RPBE gives diffusion of the pair of substitutional Cu and a vacancy on Rh sites along the Σ3 (111)[1-10] symmetric tilt grain boundary in CsCl-type RhAl (remark: not checked against measurements) a segregation energy relative to the same defect in bulk RhAl (negative = favourable) of -0.89 eV.